DFT results

[HSE06] zinc-blende GaAs (F-43m), Si on As's site next to Si on As's site, in its lowest form at each charge: transition level above the valence band top at a hydrostatic volume change of -1.5% (0/-1) = 0.095 eV, transition level above the valence band top at a hydrostatic volume change of +1.5% (0/-1) = 0.091 eV, transition level above the valence band top at -2% biaxial strain in the (001) plane in the most favourable orientation (0/-1) = 0.102 eV, transition level above the valence band top at +2% biaxial strain in the (001) plane in the most favourable orientation (0/-1) = 0.010 eV, transition level above the valence band top at -1% strain under uniaxial stress along [110] in the most favourable orientation (0/-1) = 0.092 eV, transition level above the valence band top at +1% strain under uniaxial stress along [110] in the most favourable orientation (0/-1) = 0.077 eV
[HSE06] low quartz (SiO2), boron–sulfur defect pair (B_Si–S_O), most stable configuration of each charge state (remark: the supercell may bias an open shell's anisotropy; not checked against measurements): transition level above the valence band top at a hydrostatic volume change of -1.5% (0/-1) = 3.536 eV, transition level above the valence band top at a hydrostatic volume change of +1.5% (0/-1) = 3.581 eV, transition level above the valence band top at -2% biaxial strain in the (001) plane (0/-1) = 3.512 eV, transition level above the valence band top at +2% biaxial strain in the (001) plane (0/-1) = 3.620 eV, transition level above the valence band top at -1% strain under uniaxial stress along [100] in the most favourable orientation (0/-1) = 3.558 eV, transition level above the valence band top at +1% strain under uniaxial stress along [100] in the most favourable orientation (0/-1) = 3.596 eV
[HSE06] C (Fd-3m), Al on C's site next to Mg on C's site, in its lowest form at each charge: transition level above the valence band top at a hydrostatic volume change of -1.5% (0/-1) = 1.515 eV, transition level above the valence band top at a hydrostatic volume change of +1.5% (0/-1) = 1.491 eV, transition level above the valence band top at -2% biaxial strain in the (001) plane in the most favourable orientation (0/-1) = 1.489 eV, transition level above the valence band top at +2% biaxial strain in the (001) plane in the most favourable orientation (0/-1) = 1.296 eV, transition level above the valence band top at -1% strain under uniaxial stress along [110] in the most favourable orientation (0/-1) = 1.443 eV, transition level above the valence band top at +1% strain under uniaxial stress along [110] in the most favourable orientation (0/-1) = 1.458 eV
[HSE06] hafnon (HfSiO4), lanthanum–hydrogen defect pair (La_Hf–H_i), most stable configuration of each charge state (remark: the supercell may bias an open shell's anisotropy; not checked against measurements): transition level above the valence band top at a hydrostatic volume change of -1.5% (+2/+1) = 0.144 eV, transition level above the valence band top at a hydrostatic volume change of +1.5% (+2/+1) = 0.191 eV, transition level above the valence band top at -2% biaxial strain in the (001) plane (+2/+1) = 0.220 eV, transition level above the valence band top at -1% strain under uniaxial stress along [100] in the most favourable orientation (+2/+1) = 0.166 eV, transition level above the valence band top at +1% strain under uniaxial stress along [100] in the most favourable orientation (+2/+1) = 0.141 eV
[HSE06] alpha-Al2O3, lanthanum–lanthanum defect pair (La_Al–La_Al), most stable configuration of each charge state (remark: the supercell may bias an open shell's anisotropy; not checked against measurements): transition level above the valence band top at a hydrostatic volume change of -1.5% (+1/0) = 1.093 eV, transition level above the valence band top at a hydrostatic volume change of +1.5% (+1/0) = 1.094 eV, transition level above the valence band top at -2% biaxial strain in the (001) plane (+1/0) = 1.165 eV, transition level above the valence band top at +2% biaxial strain in the (001) plane (+1/0) = 0.827 eV, transition level above the valence band top at -1% strain under uniaxial stress along [100] in the most favourable orientation (+1/0) = 1.121 eV, transition level above the valence band top at +1% strain under uniaxial stress along [100] in the most favourable orientation (+1/0) = 1.070 eV
[HSE06] zircon (ZrSiO4), lanthanum–phosphorus defect pair (La_Zr–P_Si), most stable configuration of each charge state (remark: the supercell may bias an open shell's anisotropy; not checked against measurements): transition level above the valence band top at a hydrostatic volume change of -1.5% (+1/0) = 0.228 eV, transition level above the valence band top at a hydrostatic volume change of +1.5% (+1/0) = 0.264 eV, transition level above the valence band top at -2% biaxial strain in the (001) plane (+1/0) = 0.304 eV, transition level above the valence band top at +2% biaxial strain in the (001) plane (+1/0) = 0.186 eV, transition level above the valence band top at -1% strain under uniaxial stress along [100] in the most favourable orientation (+1/0) = 0.275 eV, transition level above the valence band top at +1% strain under uniaxial stress along [100] in the most favourable orientation (+1/0) = 0.248 eV
[HSE06] zinc-blende GaP (F-43m), S on P's site next to interstitial H, in its lowest form at each charge (remark: the pair may not be bound; not checked against measurements): transition level above the valence band top at a hydrostatic volume change of -1.5% (+2/0) = 0.597 eV, transition level above the valence band top at a hydrostatic volume change of +1.5% (+2/0) = 0.669 eV, transition level above the valence band top at -2% biaxial strain in the (001) plane in the most favourable orientation (+2/0) = 0.508 eV, transition level above the valence band top at +2% biaxial strain in the (001) plane in the most favourable orientation (+2/0) = 0.559 eV, transition level above the valence band top at -1% strain under uniaxial stress along [110] in the most favourable orientation (+2/0) = 0.565 eV, transition level above the valence band top at +1% strain under uniaxial stress along [110] in the most favourable orientation (+2/0) = 0.620 eV
[HSE06] alpha-quartz GeO2, fluorine–fluorine defect pair (F_O–F_O), most stable configuration of each charge state (remark: the pair may not be bound; its two charges lie on unlike sites or axes; not checked against measurements): transition level above the valence band top at a hydrostatic volume change of -1.5% (+2/0) = 3.148 eV, transition level above the valence band top at a hydrostatic volume change of +1.5% (+2/0) = 3.123 eV, transition level above the valence band top at -2% biaxial strain in the (001) plane (+2/0) = 3.179 eV, transition level above the valence band top at +2% biaxial strain in the (001) plane (+2/0) = 3.080 eV, transition level above the valence band top at -1% strain under uniaxial stress along [100] in the most favourable orientation (+2/0) = 3.142 eV, transition level above the valence band top at +1% strain under uniaxial stress along [100] in the most favourable orientation (+2/0) = 3.128 eV
[HSE06] HfZrO4 (Pc), La on Zr's site next to Sr on Hf's site, an ordered alloy, in its lowest form at each charge (remark: the supercell may bias an open shell's anisotropy; not checked against measurements): transition level above the valence band top at a hydrostatic volume change of -1.5% (0/-1) = 0.800 eV, transition level above the valence band top at a hydrostatic volume change of +1.5% (0/-1) = 0.789 eV, transition level above the valence band top at -2% biaxial strain in the (001) plane (0/-1) = 0.799 eV, transition level above the valence band top at +2% biaxial strain in the (001) plane (0/-1) = 0.807 eV, transition level above the valence band top at -1% strain under uniaxial stress along [100] (0/-1) = 0.800 eV, transition level above the valence band top at +1% strain under uniaxial stress along [100] (0/-1) = 0.781 eV
[HSE06] wurtzite GaN, scandium–nitrogen defect pair (Sc_Ga–N_i), most stable configuration of each charge state (remark: not checked against measurements): transition level above the valence band top at a hydrostatic volume change of -1.5% (+1/0) = 1.365 eV, transition level above the valence band top at a hydrostatic volume change of +1.5% (+1/0) = 1.420 eV, transition level above the valence band top at -2% biaxial strain in the (001) plane (+1/0) = 1.183 eV, transition level above the valence band top at +2% biaxial strain in the (001) plane (+1/0) = 1.445 eV, transition level above the valence band top at -1% strain under uniaxial stress along [100] in the most favourable orientation (+1/0) = 1.312 eV, transition level above the valence band top at +1% strain under uniaxial stress along [100] in the most favourable orientation (+1/0) = 1.385 eV
[HSE06] beta-Si3N4, aluminum–carbon defect pair (Al_Si–C_N), most stable configuration of each charge state (remark: the pair may not be bound; the supercell may bias an open shell's anisotropy; its two charges lie on unlike sites or axes; not checked against measurements): transition level above the valence band top at a hydrostatic volume change of -1.5% (0/-1) = 2.039 eV, transition level above the valence band top at a hydrostatic volume change of +1.5% (0/-1) = 1.887 eV, transition level above the valence band top at -2% biaxial strain in the (001) plane (0/-1) = 1.734 eV, transition level above the valence band top at +2% biaxial strain in the (001) plane (0/-1) = 2.265 eV, transition level above the valence band top at -1% strain under uniaxial stress along [100] in the most favourable orientation (0/-1) = 1.931 eV, transition level above the valence band top at +1% strain under uniaxial stress along [100] in the most favourable orientation (0/-1) = 2.004 eV
[HSE06] bixbyite In2O3, nitrogen–zinc defect pair (N_O–Zn_In), most stable configuration of each charge state (remark: the supercell may bias an open shell's anisotropy; its two charges lie on unlike sites or axes; not checked against measurements): transition level above the valence band top at a hydrostatic volume change of -1.5% (+3/+2) = 1.130 eV, transition level above the valence band top at a hydrostatic volume change of +1.5% (+3/+2) = 1.319 eV, transition level above the valence band top at -2% biaxial strain in the (001) plane in the most favourable orientation (+3/+2) = 1.090 eV, transition level above the valence band top at +2% biaxial strain in the (001) plane in the most favourable orientation (+3/+2) = 1.351 eV, transition level above the valence band top at -1% strain under uniaxial stress along [110] in the most favourable orientation (+3/+2) = 1.197 eV, transition level above the valence band top at +1% strain under uniaxial stress along [110] in the most favourable orientation (+3/+2) = 1.260 eV